Calculated properties

Within r²SCAN, AlIn3S2Se4 [Cm] (remark: doubtful) is found to have a directionally averaged hole effective mass (harmonic mean) of 0.523 m_e.

Ga5AlP4As2 [P3m1] was studied in r²SCAN, where its directionally averaged hole effective mass (harmonic mean) equals 0.229 m_e.

Be4C3N8Si [C2] was studied in GGA-PBEsol, where its directionally averaged hole effective mass (harmonic mean) equals 1.708 m_e, its arithmetic mean of the Voigt and Reuss shear moduli equals 29.91 GPa, its VRH-averaged elastic modulus E equals 82.17 GPa, its highest Γ-point phonon frequency of the simulation cell equals 2252 cm^-1, its ν (Hill average) equals 0.373 and its longitudinal acoustic velocity (polycrystalline average) equals 8.128 km/s.

Within r2SCAN+rVV10, Pt2S2Se4Zr [C2/m] is found to have a directionally averaged hole effective mass (harmonic mean) of 1.177 m_e.